solid Ti2(C3H9NSi)2(C5H4Me)2Cl2 (C3H9NSi has SMILES C[Si](C)(C)[N-2]), crystalline molecular solid, P-421c symmetry, primitive-cell Z = 4; rev-vdW-DF2; mean Ti-Cl bond length: 2.291 Å; mean Ti-N bond length: 1.905 Å; mean Ti-C bond length: 2.401 Å; mean bridged Ti-Ti distance: 2.783 Å; shortest intermolecular C-H contact: 2.75 Å; shortest intermolecular H-H contact: 2.20 Å